tetragonal Mn$_{4}$Co$_{3}$Ni in I4/mmm, (100) surface plane, t$_{film}$ = 4.0 Å | MEAM (force field) | γ$_{surf}$ 1.43 J m-2
tetragonal YbNi$_{4}$As$_{2}$ in P4$_{2}$/mnm, (001) surface plane, t$_{film}$ = 7.4 Å | r2SCAN meta-GGA | γ$_{surf}$ 1.67 J m-2